- Im-3m Ta(110) on Ia-3 Dy2O3(110): r²SCAN+rVV10 (remark: this method failed a lab check: work of separation) work of separation (WoS) 1.79 J/m^2
- substitutional Ga on the Si site at the NiSi(100)/Si(111) interface, sheet concentration of 1.3×10¹⁴ atoms/cm²: r2SCAN (remark: the contact is strongly strained; an idealized interface; this method failed its lab check) energy change on moving the impurity from the main interface site to a substitutional site in the silicon interior 0.95 eV, substitutional dopant energy in the sixth silicon atomic layer from the interface, referenced to the primary interface site 0.73 eV, relative energy (Si site in the 3rd Si atomic layer vs. main interface site) 0.38 eV, energy for Si-site substitution in the second atomic layer of Si with respect to the main interfacial site 0.00 eV, energy change on moving the impurity from the main interface site to a substitutional site in the first silicon atomic layer 0.15 eV, energy change on moving the impurity from the main interface site to the Si site in the second atomic layer of NiSi 0.02 eV